| crystal | theory | remark | result |
|---|---|---|---|
| single hafnium atom on the (111) face of rhodium | DFT-PBEsol | the same calculation in r2SCAN+rVV10 missed its lab check on barriers | hopping diffusion barrier in the easiest direction 0.324 eV |
| one Ga adatom on a single-layer h-BN sheet | rev-vdW-DF2 | the same calculation in r2SCAN+rVV10 missed its lab check on barriers | hopping diffusion barrier in the easiest direction 0.020 eV |
| single niobium atom on the (111) face of gold | DFT-PBEsol | the same calculation in r2SCAN+rVV10 missed its lab check on barriers; the adatom is metastable, as it's lower once it enters or rearranges the surface | hopping diffusion barrier in the easiest direction 0.057 eV; barrier for exchange with a surface atom 0.335 eV |
| single boron atom on the (110) face of tungsten | DFT-PBEsol | the same calculation in r2SCAN+rVV10 missed its lab check on barriers | hopping diffusion barrier in the easiest direction 1.189 eV |